At the r²SCAN level, a pair of substitutional titanium (replacing copper) and interstitial hydrogen atoms in Cu (space group Fm-3m) (108-atom host supercell) (remark: not checked against measurements) shows an E_bind for the most energetically favourable geometry found (positive if bound) of 0.111 eV.

According to rev-vdW-DF2 on r2SCAN+rVV10 geometries, one In adatom on free-standing monolayer 1H-MoS2 with a 21.8° pentagon-heptagon tilt boundary containing Mo-Mo bonds (remark: the same calculation in r2SCAN+rVV10 missed its lab check) has an E_ads at the most favorable site, referenced to the isolated atom, positive for binding of 2.67 eV, a penetration transition-state energy vs. free atom of 0.57 eV, an energy relative to an adatom on the pristine sheet at its deepest site of -1.40 eV and a transition-state energy for passing through the sheet, relative to an adatom on the pristine sheet of 1.84 eV.

At the r2SCAN+rVV10 on rev-vdW-DF2 geometries level, one Sr atom on a substrate-free 1H-TaS2 single layer with an isolated S vacancy in the upper atomic plane of S (remark: this method missed its lab check; noisy, as this method makes the sheet falsely magnetic; a site away from the opening is lower) shows an E_ads at the most favorable site, referenced to the isolated atom, positive for binding of 4.76 eV and an energy relative to an adatom on the pristine sheet at its deepest site of 0.24 eV.

According to HSE06+rVV10 on r2SCAN+rVV10 geometries, one Ru atom on free-standing monolayer h-BN with a single B vacancy whose 3 rim atoms are replaced by O (remark: the same calculation in r2SCAN+rVV10 missed its lab check) has an E_ads at the most favorable site, referenced to the isolated atom, positive for binding of 0.57 eV, a penetration transition-state energy vs. free atom of 1.90 eV, an energy relative to an adatom on the pristine sheet at its deepest site of 0.23 eV and a transition-state energy for passing through the sheet, relative to an adatom on the pristine sheet of 2.70 eV.

At the r²SCAN level, the complex of substitutional Mn_Al with off-centre F_Al in Al (space group Fm-3m) (108-site supercell, pair separation 3.41 Å, lattice-site separation 3.99 Å, 2 common host neighbors, F coordinated by 3 Al) (remark: this method missed its lab check on indium's pairs in Cu and Ag; may include binding to the vacancy beside F; may not be converged with the k-mesh) shows a binding energy of the complex (positive if association is favoured) of 0.062 eV.

At the RPBE on r2SCAN+rVV10 geometries level, free-standing defect-free graphene with one Pt adatom, at 2% biaxial tensile strain (remark: the same calculation in r2SCAN+rVV10 missed its lab check) shows an E_ads at the most favorable site, referenced to the isolated atom, positive for binding of 1.18 eV and a penetration transition-state energy vs. free atom of 7.55 eV.

At the HSE06+rVV10 on r2SCAN+rVV10 geometries level, one Li adatom on free-standing monolayer 1H-MoS2 with a 21.8° pentagon-heptagon tilt boundary containing Mo-Mo bonds (remark: the same calculation in r2SCAN+rVV10 missed its lab check) shows an E_ads at the most favorable site, referenced to the isolated atom, positive for binding of 3.44 eV, a penetration transition-state energy vs. free atom of -1.38 eV, an energy relative to an adatom on the pristine sheet at its deepest site of -1.51 eV and a transition-state energy for passing through the sheet, relative to an adatom on the pristine sheet of 0.55 eV.

According to r2SCAN+rVV10, one Pd atom on free-standing pristine monolayer 1H-WSe2, at 2% biaxial tension (remark: this method missed its lab check) has an E_ads at the most favorable site, referenced to the isolated atom, positive for binding of 2.40 eV, a penetration transition-state energy vs. free atom of 0.47 eV, an energy at the most stable site relative to bulk Pd of 2.04 eV and an energy change on moving one Pd atom from the bulk to the transition state for crossing the sheet of 4.91 eV.

At the rev-vdW-DF2 on r2SCAN+rVV10 geometries level, single Pd adatom on a free-standing pristine 1T-HfSe2 monolayer (remark: the same calculation in r2SCAN+rVV10 missed its lab check) shows an E_ads at the most favorable site, referenced to the isolated atom, positive for binding of 3.37 eV.

According to r2SCAN+rVV10, one Co atom on a defect-free, freestanding hexagonal SiO2 bilayer (remark: this method missed its lab check) has an E_ads at the most favorable site, referenced to the isolated atom, positive for binding of 0.42 eV, a penetration transition-state energy vs. free atom of -0.33 eV, an energy at the most stable site relative to bulk Co of 4.48 eV and an energy change on moving one Co atom from the bulk to the transition state for crossing the sheet of 4.56 eV.

At the HSE06-D3(BJ) on r2SCAN+rVV10 geometries level, one Se atom on free-standing monovacancy (V_C) graphene (remark: barely checked against measurements) shows a binding energy Eb at the lowest-energy site (with respect to the isolated atom, positive for binding) of 6.03 eV.

At the r2SCAN+rVV10 level, an Pd adatom on suspended graphene with a double vacancy in which 4 of the edge carbons are substituted by O (remark: this method missed its lab check) shows an E_ads at the most favorable site, referenced to the isolated atom, positive for binding of 1.72 eV, a penetration transition-state energy vs. free atom of 0.55 eV, an energy at the most stable site relative to bulk Pd of 2.72 eV, an energy change on moving one Pd atom from the bulk to the transition state for crossing the sheet of 4.98 eV, an energy relative to an adatom on the pristine sheet at its deepest site of -0.20 eV and a transition-state energy for passing through the sheet, relative to an adatom on the pristine sheet of 2.06 eV.

According to RPBE on r2SCAN+rVV10 geometries, single Pt atom on free-standing monolayer 1H-WSe2 with a V_WSe3 vacancy complex (one W and three neighbouring Se, cut from the upper face) (remark: the same calculation in r2SCAN+rVV10 missed its lab check) has an E_ads at the most favorable site, referenced to the isolated atom, positive for binding of 5.69 eV and an energy relative to an adatom on the pristine sheet at its deepest site of -3.96 eV.

According to rev-vdW-DF2 on r2SCAN+rVV10 geometries, one Ti atom on defect-free freestanding single-layer InSe (remark: the same calculation in r2SCAN+rVV10 missed its lab check; a lower state that displaces an atom of the sheet isn't counted) has an E_ads at the most favorable site, referenced to the isolated atom, positive for binding of 3.07 eV.

At the r2SCAN+rVV10 level, lone hafnium atom on a free-standing one-layer GaS membrane with one missing S atom in the top face (remark: this method missed its lab check) shows an E_ads at the most favorable site, referenced to the isolated atom, positive for binding of 6.38 eV, a penetration transition-state energy vs. free atom of -2.49 eV, an energy at the most stable site relative to bulk Hf of 0.30 eV, an energy change on moving one Hf atom from the bulk to the transition state for crossing the sheet of 4.20 eV, an energy relative to an adatom on the pristine sheet at its deepest site of -5.25 eV and a transition-state energy for passing through the sheet, relative to an adatom on the pristine sheet of -1.35 eV.

At the RPBE on r2SCAN+rVV10 geometries level, single potassium atom on free-standing graphene with a divacancy whose 4 rim atoms alternate N, O, N, ... (remark: the same calculation in r2SCAN+rVV10 missed its lab check) shows an E_ads at the most favorable site, referenced to the isolated atom, positive for binding of 1.94 eV and an energy relative to an adatom on the pristine sheet at its deepest site of -1.06 eV.

At the RPBE on r2SCAN+rVV10 geometries level, one Zn atom on free-standing graphene with a Stone-Wales defect (remark: the same calculation in r2SCAN+rVV10 missed its lab check) shows an E_ads at the most favorable site, referenced to the isolated atom, positive for binding of -0.11 eV, a penetration transition-state energy vs. free atom of 6.37 eV, an energy relative to an adatom on the pristine sheet at its deepest site of 0.01 eV and a transition-state energy for passing through the sheet, relative to an adatom on the pristine sheet of 6.27 eV.

At the HSE06+rVV10 on r2SCAN+rVV10 geometries level, Ag single atom on pristine 1H-phase WS2 monolayer, free-standing (remark: the same calculation in r2SCAN+rVV10 missed its lab check) shows an E_ads at the most favorable site, referenced to the isolated atom, positive for binding of 0.57 eV and a penetration transition-state energy vs. free atom of 6.65 eV.

According to RPBE on r2SCAN+rVV10 geometries, one Ni adatom on free-standing monolayer 1H-MoS2 with one Mo replaced by Nb (remark: the same calculation in r2SCAN+rVV10 missed its lab check) has an E_ads at the most favorable site, referenced to the isolated atom, positive for binding of 3.09 eV and an energy relative to an adatom on the pristine sheet at its deepest site of -0.44 eV.

According to rev-vdW-DF2 on r2SCAN+rVV10 geometries, single Sn atom on unsupported graphene with a six-carbon hole (one ring) functionalized with F, one per rim atom on all 6 rim atoms (remark: the same calculation in r2SCAN+rVV10 missed its lab check; a lower state that displaces an atom of the sheet isn't counted) has an E_ads at the most favorable site, referenced to the isolated atom, positive for binding of 0.61 eV and an energy relative to an adatom on the pristine sheet at its deepest site of -0.14 eV.

At the HSE06+rVV10 on r2SCAN+rVV10 geometries level, one chromium atom on free-standing monolayer 1H-MoSe2 with oxygen in place of one selenium of the upper face (remark: the same calculation in r2SCAN+rVV10 missed its lab check) shows an E_ads at the most favorable site, referenced to the isolated atom, positive for binding of 1.25 eV, a penetration transition-state energy vs. free atom of 0.99 eV, an energy relative to an adatom on the pristine sheet at its deepest site of -0.22 eV and a transition-state energy for passing through the sheet, relative to an adatom on the pristine sheet of 2.02 eV.

At the HSE06+rVV10 on r2SCAN+rVV10 geometries level, one bismuth atom on an unsupported 1H-MoSe2 monolayer with two neighbouring columns of selenium removed (remark: the same calculation in r2SCAN+rVV10 missed its lab check) shows an E_ads at the most favorable site, referenced to the isolated atom, positive for binding of 3.44 eV, a penetration transition-state energy vs. free atom of -2.12 eV, an energy relative to an adatom on the pristine sheet at its deepest site of -3.05 eV and a transition-state energy for passing through the sheet, relative to an adatom on the pristine sheet of -1.73 eV.

According to rev-vdW-DF2 on r2SCAN+rVV10 geometries, single Na atom on S-deficient freestanding monolayer 1T-ZrS2, with a closest pair of S atoms removed from the top and bottom surfaces (remark: the same calculation in r2SCAN+rVV10 missed its lab check; the empty opening is metastable; a site away from the opening is lower) has an E_ads at the most favorable site, referenced to the isolated atom, positive for binding of 2.39 eV and an energy relative to an adatom on the pristine sheet at its deepest site of 0.06 eV.

At the HSE06+rVV10 on r2SCAN+rVV10 geometries level, an Ag adatom on suspended graphene with a double vacancy in which 4 of the edge carbons are substituted by N (remark: the same calculation in r2SCAN+rVV10 missed its lab check) shows an E_ads at the most favorable site, referenced to the isolated atom, positive for binding of 2.22 eV, a penetration transition-state energy vs. free atom of -1.92 eV, an energy relative to an adatom on the pristine sheet at its deepest site of -2.04 eV and a transition-state energy for passing through the sheet, relative to an adatom on the pristine sheet of -1.74 eV.